DFT results

Crystal; Case; Functional; Remark; Elastic constant C44 [GPa]; Elastic constant C55 [GPa]; Elastic constant C66 [GPa]
polar orthorhombic Hf₀.₅Zr₀.₅O₂ (space group 29) with cation-site Sr at 9.38% and compensating O vacancies on 4.69% of the O sublattice; fully relaxed, one Zr₁₅Hf₁₄Sr₃O₆₁ special quasirandom structure (SQS), single-domain, x_1 along the long axis and x_3 along P, with P referenced to fluorite; DFT-r2SCAN; not checked against measurements; 71; 55; 84
polar orthorhombic ZrO₂ (space group 29) with cation-site Sb at 6.25% and compensating O vacancies on 1.56% of the O sublattice; fully relaxed, one Zr₃₀Sb₂O₆₃ special quasirandom structure (SQS), single-domain, x_1 along the long axis and x_3 along P, with P referenced to fluorite; DFT-HSE06; not checked against measurements; 85; 76; 108
polar orthorhombic HfO₂ (space group 29) with a cation-site Sn fraction of 18.8%; fully relaxed, one Hf₂₆Sn₆O₆₄ special quasirandom structure (SQS), single-domain, x_1 along the long axis and x_3 along P, with P referenced to fluorite; DFT-PBEsol; not checked against measurements; 86; 71; 120
polar orthorhombic (Pca21) HfO2 with Y on 3.12% of the cation sites and Nb on 3.12% of the cation sites; stress-free, one quasi-random Hf30YNbO64 cell, single domain, axis 1 the long one and 3 along the polarization as counted from fluorite; DFT (LDA); not checked against measurements; 95; 100; 142
polar orthorhombic Hf₀.₅Zr₀.₅O₂ (space group 29) with cation-site La at 6.25% and compensating O vacancies on 1.56% of the O sublattice; biaxially strained (+3%) (001) film, one Hf₁₅Zr₁₅La₂O₆₃ special quasi-random supercell, monodomain state, direction 1 the long axis and direction 3 the polar axis, with P measured from fluorite; DFT-PBEsol; not checked against measurements; 70; 31; 70
O-deficient orthorhombic Pca2_1 Hf₀.₅Zr₀.₅O₂ with uncompensated vacancies on 4.69% of the O sites; fully relaxed, one Hf₁₆Zr₁₆O₆₁ special quasirandom structure (SQS), single-domain, x_1 along the long axis and x_3 along P, with P referenced to fluorite; DFT (LDA); not checked against measurements; 90; 98; 137
cation-codoped polar orthorhombic Hf₀.₅Zr₀.₅O₂ containing Al (12.5% of cation sites) and Nb (12.5% of cation sites); fully relaxed, one Hf₁₂Zr₁₂Al₄Nb₄O₆₄ special quasirandom structure (SQS), single-domain, x_1 along the long axis and x_3 along P, with P referenced to fluorite; DFT-r2SCAN; not checked against measurements; 73; 29; 78
polar orthorhombic (Pca21) HfO2 with Ti on 6.25% of the cation sites; (111) film at -3% biaxial strain, one quasi-random Hf30Ti2O64 cell, single domain, axis 1 the long one and 3 along the polarization as counted from fluorite; r2SCAN+rVV10; not checked against measurements; 100; 111; 154
polar orthorhombic (Pca2_1) ZrO₂, Al on 6.25% of cation sites, Ga on 6.25% of cation sites, compensating O vacancies on 3.12% of O sites; fully relaxed, one Zr₂₈Al₂Ga₂O₆₂ special quasirandom structure (SQS), single-domain, x_1 along the long axis and x_3 along P, with P referenced to fluorite; DFT-PBEsol; "not checked against measurements; the polar phase is strongly distorted"; 59; 44; 62
polar orthorhombic ZrO₂ (space group 29) with cation-site Sr at 6.25% and compensating O vacancies on 3.12% of the O sublattice; biaxially strained (-2%) (001) film, one Zr₃₀Sr₂O₆₂ special quasi-random supercell, monodomain state, direction 1 the long axis and direction 3 the polar axis, with P measured from fluorite; DFT-PBEsol; not checked against measurements; 79; 77; 107
polar orthorhombic (Pca21) ZrO2 with La on 6.25% of the cation sites, Ge on 3.12% of the cation sites and compensating vacancies on 1.56% of the O sites; stress-free, one quasi-random Zr29La2GeO63 cell, single domain, axis 1 the long one and 3 along the polarization as counted from fluorite; DFT-PBEsol; not checked against measurements; 59; 54; 83
polar orthorhombic (Pca21) HfO2 with Mg on 6.25% of the cation sites and compensating vacancies on 3.12% of the O sites; (111) film at 0% biaxial strain, one quasi-random Hf30Mg2O62 cell, single domain, axis 1 the long one and 3 along the polarization as counted from fluorite; r2SCAN+rVV10; not checked against measurements; 82; 84; 112
cation–anion codoped Pca2₁ HfO₂ (Gd on 3.12% of cation sites, F on 1.56% of anion sites); fully relaxed, one Hf₃₁GdO₆₃F special quasirandom structure (SQS), single-domain, x_1 along the long axis and x_3 along P, with P referenced to fluorite; DFT-PBEsol; not checked against measurements; 89; 89; 129
polar orthorhombic (Pca21) HfO2 with Mg on 3.12% of the cation sites and compensating vacancies on 1.56% of the O sites; (111) film at -1% biaxial strain, one quasi-random Hf31MgO63 cell, single domain, axis 1 the long one and 3 along the polarization as counted from fluorite; DFT (LDA); not checked against measurements; 91; 97; 136
cation–anion codoped Pca2₁ ZrO₂ (Y on 3.12% of cation sites, F on 1.56% of anion sites); fully relaxed, one Zr₃₁YO₆₃F special quasirandom structure (SQS), single-domain, x_1 along the long axis and x_3 along P, with P referenced to fluorite; DFT-HSE06; not checked against measurements; 88; 81; 119
polar orthorhombic (Pca21) HfO2; (111) film at -2% biaxial strain, single domain, axis 1 the long one and 3 along the polarization as counted from fluorite; DFT-PBEsol; not checked against measurements; 95; 102; 144